[vdW-DF2] Pt2Co3Ni2Al7 in No. 10, [010], [100] shear strain component = +4.5%: density of electronic states g(E) within roughly 0.4 eV on either side of the Fermi level = 0.502 states/eV per atom, spin polarisation in the vicinity of the Fermi level = -10.80 %, max. atomic spin moment ms = 0.712 Bohr magnetons